DFT (r2SCAN) run on PtPdSi2 (P21/m), biaxial ε∥ = +1.2%, (010) plane finished: lattice parameter along the a axis = 5.646 angstrom, b = 3.510 angstrom, length of lattice vector c = 6.097 angstrom, mass density = 9.833 g/cm^3, nearest-neighbor distance averaged over all atoms = 2.438 angstrom, shortest center-to-vertex distance in the Pd coordination polyhedron = 2.435 angstrom